Simulation summary

the reaction Ru(dmbd)(CO)3* → Ru(dmbd)(CO)2* + CO* on Ru(0001) precovered with 3.8 NH per nm² (1.59 nm² cell, dmbd: 2,3-dimethylbutadiene) was studied in harmonic transition-state theory on r2SCAN+rVV10//rev-vdW-DF2 (remark: the same calculation in rev-vdW-DF2 missed its lab check on clean surfaces' barriers; may be too fast, as any rise to the separated fragments isn't counted), where its log10 of the forward rate constant in s⁻¹ (200 °C) equals 10.3, its log10 of the forward rate constant in s⁻¹ (300 °C) equals 10.8, its log10 of the forward rate constant in s⁻¹ (400 °C) equals 11.1 and its log10 of the reaction probability per collision from the gas (300 °C, if the layer doesn't block it) equals 0.0. Within harmonic transition-state theory on optB88-vdW//rev-vdW-DF2, the reaction AlH(acac)* → Al(acac)* + H* on Mo(110) (acac: acetylacetonate) (remark: the same calculation in rev-vdW-DF2 missed its lab check on barriers; no saddle, as the path falls straight to the products) is found to have a log10 of the forward rate constant in s⁻¹ (200 °C) of 11.1, a log10 of the forward rate constant in s⁻¹ (300 °C) of 11.4, a log10 of the forward rate constant in s⁻¹ (400 °C) of 11.6 and a log10 of the backward rate constant in s⁻¹ (300 °C, per site at unit coverages) of 9.4. Within harmonic transition-state theory on r2SCAN+rVV10//rev-vdW-DF2, the reaction Ir(EtCp)(cod)* → Ir(cod)* + (EtCp)* on Ir(211) (cod: 1,5-cyclooctadiene) (remark: the same calculation in rev-vdW-DF2 missed its lab check on barriers) is found to have a log10 of the forward rate constant in s⁻¹ (200 °C) of 7.7, a log10 of the forward rate constant in s⁻¹ (300 °C) of 8.8, a log10 of the forward rate constant in s⁻¹ (400 °C) of 9.5, a log10 of the backward rate constant in s⁻¹ (300 °C, per site at unit coverages) of -7.5 and a log10 of the reaction probability per collision from the gas (300 °C) of 0.0. the reaction Al(C2H5)(EtCp)* → Al(C2H5)* + (EtCp)* on Al/Co-terminated CoAl(110) was studied in harmonic transition-state theory on rev-vdW-DF2 (remark: this method missed its lab check on barriers; the program warned about an electronic state; the saddle has no imaginary mode on a rigid slab), where its log10 of the forward rate constant in s⁻¹ (200 °C) equals 7.5, its log10 of the forward rate constant in s⁻¹ (300 °C) equals 8.5 and its log10 of the forward rate constant in s⁻¹ (400 °C) equals 9.2. the ring-opening step cyclo[CCCCHCHCH]* -> CCHCHCHCC* on the Rh(211) surface was studied in harmonic transition-state theory on rev-vdW-DF2 (remark: this method missed its lab check on barriers; the barrier may be too low, as DFT didn't follow the whole path), where its log10 of the forward rate constant in s⁻¹ (200 °C) equals 7.7, its log10 of the forward rate constant in s⁻¹ (300 °C) equals 8.6, its log10 of the forward rate constant in s⁻¹ (400 °C) equals 9.2 and its log10 of the backward rate constant in s⁻¹ (300 °C) equals 3.2. Within harmonic transition-state theory on r2SCAN+rVV10//rev-vdW-DF2, C₂H₅* → CH₃* + CH₂* on Al/Sc-terminated Al₃Sc(111) (remark: the same calculation in rev-vdW-DF2 missed its lab check on barriers) is found to have a log10 of the forward rate constant in s⁻¹ (200 °C) of -6.3, a log10 of the forward rate constant in s⁻¹ (300 °C) of -2.9, a log10 of the forward rate constant in s⁻¹ (400 °C) of -0.4 and a log10 of the backward rate constant in s⁻¹ (300 °C, per site at unit coverages) of -6.6. the reaction Mo(NH)Br2* → MoBr2* + NH* on Mo/N-terminated β-Mo2N(001) was studied in harmonic transition-state theory on optB88-vdW//rev-vdW-DF2 (remark: the same calculation in rev-vdW-DF2 missed its lab check on barriers; the saddle has no imaginary mode on a rigid slab), where its log10 of the forward rate constant in s⁻¹ (200 °C) equals 6.1, its log10 of the forward rate constant in s⁻¹ (300 °C) equals 7.4, its log10 of the forward rate constant in s⁻¹ (400 °C) equals 8.3 and its log10 of the backward rate constant in s⁻¹ (300 °C, per site at unit coverages) equals 4.7. Within harmonic transition-state theory on RPBE//rev-vdW-DF2, the surface step TiF₄* + AlCl₂* → AlCl₂F* + TiF₃* on the aluminum-terminated (110) face of Al₃Ti is found to have a log10 of the forward rate constant in s⁻¹ (200 °C, per site at unit coverages) of 6.3, a log10 of the forward rate constant in s⁻¹ (300 °C, per site at unit coverages) of 7.4, a log10 of the forward rate constant in s⁻¹ (400 °C, per site at unit coverages) of 8.2 and a log10 of the backward rate constant in s⁻¹ (300 °C, per site at unit coverages) of 10.4. Within harmonic transition-state theory on optB88-vdW//rev-vdW-DF2, the reaction Al(CH3)3* → Al(CH3)2* + CH3* on Al-terminated θ-CuAl2(001) precovered with 1.6 hfac per nm² (1.83 nm² cell, hfac: hexafluoroacetylacetonate) (remark: the same calculation in rev-vdW-DF2 missed its lab check on clean surfaces' barriers; the surface itself rearranges; the barrier may be far too high, as the path may not begin at the reactant's lowest pose; the layer rearranges into a higher form than its reference, and a lower one may exist; may be too fast, as any rise to the separated fragments isn't counted) is found to have a log10 of the forward rate constant in s⁻¹ (200 °C) of 7.2, a log10 of the forward rate constant in s⁻¹ (300 °C) of 7.9 and a log10 of the forward rate constant in s⁻¹ (400 °C) of 8.4. Within harmonic transition-state theory on rev-vdW-DF2, the surface reaction SiHCH₃(ad) → CH₃(ad) + SiH(ad) on Si-terminated MoSi₂(101̄1) (hexagonal phase) (remark: this method missed its lab check on barriers) is found to have a log10 of the forward rate constant in s⁻¹ (200 °C) of 0.6, a log10 of the forward rate constant in s⁻¹ (300 °C) of 2.7, a log10 of the forward rate constant in s⁻¹ (400 °C) of 4.2 and a log10 of the backward rate constant in s⁻¹ (300 °C, per site at unit coverages) of 1.1. the reaction Al(C2H5)(EtCp)* → Al(EtCp)* + C2H5* on Al-terminated RuAl(100) was studied in harmonic transition-state theory on rev-vdW-DF2 (remark: this method missed its lab check on barriers), where its log10 of the forward rate constant in s⁻¹ (200 °C) equals 6.9, its log10 of the forward rate constant in s⁻¹ (300 °C) equals 8.2, its log10 of the forward rate constant in s⁻¹ (400 °C) equals 9.1 and its log10 of the backward rate constant in s⁻¹ (300 °C, per site at unit coverages) equals 11.0. the reaction AlHF2* → AlF2* + H* on Al/Ni-terminated NiAl(110) was studied in harmonic transition-state theory on RPBE//rev-vdW-DF2, where its log10 of the forward rate constant in s⁻¹ (200 °C) equals 13.0, its log10 of the forward rate constant in s⁻¹ (300 °C) equals 13.0, its log10 of the forward rate constant in s⁻¹ (400 °C) equals 13.1, its log10 of the backward rate constant in s⁻¹ (300 °C, per site at unit coverages) equals 11.5 and its log10 of the reaction probability per collision from the gas (300 °C) equals 0.0. Within harmonic transition-state theory on r2SCAN+rVV10//rev-vdW-DF2, CH₃CH(CH₂)NCHCNC(CH₂)CH₂* decomposition to CH₃CH(CH₂)NCHCNCCH₂* + CH₂* on an Ni-terminated δ-Ni₂Si(100) slab with axes labelled so that b < a < c (remark: the same calculation in rev-vdW-DF2 missed its lab check on barriers) is found to have a log10 of the forward rate constant in s⁻¹ (200 °C) of 0.0, a log10 of the forward rate constant in s⁻¹ (300 °C) of 2.2, a log10 of the forward rate constant in s⁻¹ (400 °C) of 3.7 and a log10 of the backward rate constant in s⁻¹ (300 °C, per site at unit coverages) of 9.5. CH₃CH(CH₂)CH₃ ligand transfer from adsorbed Ti(CH₃CH(CH₂)CH₃)I3 to the Al-terminated γ-TiAl(110) surface to leave adsorbed TiI₃ was studied in harmonic transition-state theory on rev-vdW-DF2 (remark: this method missed its lab check on barriers), where its log10 of the forward rate constant in s⁻¹ (200 °C) equals 8.9, its log10 of the forward rate constant in s⁻¹ (300 °C) equals 9.6, its log10 of the forward rate constant in s⁻¹ (400 °C) equals 10.1 and its log10 of the backward rate constant in s⁻¹ (300 °C, per site at unit coverages) equals 8.5. the reaction N2O* → NO* + N* on Cu(111) was studied in harmonic transition-state theory on rev-vdW-DF2 (remark: this method missed its lab check on barriers), where its log10 of the forward rate constant in s⁻¹ (200 °C) equals -3.2, its log10 of the forward rate constant in s⁻¹ (300 °C) equals -0.8, its log10 of the forward rate constant in s⁻¹ (400 °C) equals 0.9, its log10 of the backward rate constant in s⁻¹ (300 °C, per site at unit coverages) equals 8.6 and its log10 of the reaction probability per collision from the gas (300 °C) equals -13.7. the surface reaction O₂_ads → 2 O_ads at the Al/Ir-terminated (110) surface of IrAl was studied in harmonic transition-state theory on optB88-vdW//rev-vdW-DF2 (remark: the same calculation in rev-vdW-DF2 missed its lab check on barriers; it probably has a faster way to split; the saddle is mainly another motion than the bond's breaking), where its log10 of the forward rate constant in s⁻¹ (200 °C) equals 12.0, its log10 of the forward rate constant in s⁻¹ (300 °C) equals 12.1, its log10 of the forward rate constant in s⁻¹ (400 °C) equals 12.2, its log10 of the backward rate constant in s⁻¹ (300 °C, per site at unit coverages) equals -26.4 and its log10 of the reaction probability per collision from the gas (300 °C) equals 0.0.